DFT results

Calculations on Co6GaGe [No. 187] with r2SCAN yield a maximum magnetic moment on an individual atom of 1.78 μB, a saturation magnetisation μ_0M_s of 1.23 T, an abs(P(EF)) of 53 % and an energy of the lowest non-ferromagnetic order relative to the ferromagnetic state of 21 meV per magnetic atom.